According to PBE0-D3(BJ)//ωB97X-D3(BJ), dissociative electron attachment to gas-phase SiFClBrI yielding Cl⁻ and SiFBrI (remark: not checked against measurements) has a thermochemical threshold energy at 0 K of 0.97 eV.
At the B2GP-PLYP-D3(BJ)//ωB97X-D3(BJ) level, the H-loss channel forming ZrO⁻ in DEA to gaseous Zr(O)H (remark: not checked against measurements) shows a thermochemical threshold energy at 0 K of 1.63 eV.
At the r2SCAN-D4//ωB97X-D3(BJ) level, the SiFCl2 + I⁺ + 2e⁻ channel in the electron ionization of gas-phase SiFCl2I (remark: not checked against measurements) shows a thermochemical threshold energy at 0 K of 13.47 eV.
At the r2SCAN-D4//ωB97X-D3(BJ) level, the Cl-loss channel forming MoCl(NH2)⁻ in DEA to gaseous MoCl2(NH2) (remark: not checked against measurements; a ground state's spin is unsure) shows a thermochemical threshold energy at 0 K of 3.15 eV.
According to B2GP-PLYP-D3(BJ)//ωB97X-D3(BJ), the gas-phase dissociative ionization e⁻ + GaCl2(OiPr) → GaCl(OiPr) + Cl⁺ + 2 e⁻ (remark: not checked against measurements) has a thermochemical threshold energy at 0 K of 17.09 eV.
At the r2SCAN-D4//ωB97X-D3(BJ) level, the gas-phase ion-pair formation e⁻ + GaCl(NMe2)2 → Ga(NMe2)2⁺ + Cl⁻ + e⁻ (remark: not checked against measurements) shows a thermochemical threshold energy at 0 K of 7.20 eV.
According to ωB97M-V//ωB97X-D3(BJ), the reaction RuF2(NH2)(g) + e⁻ → RuF2⁻(g) + NH2⁺(g) + e⁻ (remark: not checked against measurements; a ground state's spin is unsure) has a thermochemical threshold energy at 0 K of 11.23 eV.
At the CCSD(T)//ωB97X-D3(BJ) level, the gas-phase dissociative electron attachment e⁻ + HfF3(NMe2) → HfF3 + NMe2⁻ (remark: not checked against measurements) shows a thermochemical threshold energy at 0 K of 3.65 eV.
At the r2SCAN-D4//ωB97X-D3(BJ) level, the gas-phase dissociative ionization e⁻ + TiCl2(OMe)2 → TiCl2(OMe) + OCH3⁺ (rearranged) + 2 e⁻ (remark: not checked against measurements) shows a thermochemical threshold energy at 0 K of 11.55 eV.
At the CCSD(T)//ωB97X-D3(BJ) level, dissociative attachment (e + BeO → Be + O⁻, gas phase) (remark: not checked against measurements) shows a thermochemical threshold energy at 0 K of 3.04 eV.
According to CCSD(T)//ωB97X-D3(BJ), the gas-phase dissociative electron attachment e⁻ + Si(allyl)Cl3 → SiCl3 + allyl⁻ (remark: not checked against measurements) has a thermochemical threshold energy at 0 K of 2.89 eV.
At the ωB97M-V//ωB97X-D3(BJ) level, dissociative electron attachment to gas-phase SrF2 yielding F⁻ and SrF (remark: not checked against measurements) shows a thermochemical threshold energy at 0 K of 2.60 eV.
According to r2SCAN-D4//ωB97X-D3(BJ), Cl⁻ formation from gaseous SbCl3(NH3) by electron-induced ion-pair dissociation, leaving SbCl2(NH3)⁺ (remark: not checked against measurements) has a thermochemical threshold energy at 0 K of 6.43 eV.
At the PBE0-D3(BJ)//ωB97X-D3(BJ) level, the Cl-loss channel forming SeO2Cl⁻ in DEA to gaseous SeO2Cl2 (remark: not checked against measurements) shows a thermochemical threshold energy at 0 K of -2.35 eV.
According to ωB97M-V//ωB97X-D3(BJ), the gas-phase dissociative electron attachment e⁻ + InMe(NMe3) → InMe⁻ + NMe3 (remark: not checked against measurements) has a thermochemical threshold energy at 0 K of 0.36 eV.
At the B2GP-PLYP-D3(BJ)//ωB97X-D3(BJ) level, the gas-phase dissociative electron attachment e⁻ + HfCl3(acac) → HfCl3⁻ + acac (acac: acetylacetonato) (remark: not checked against measurements) shows a thermochemical threshold energy at 0 K of 4.47 eV.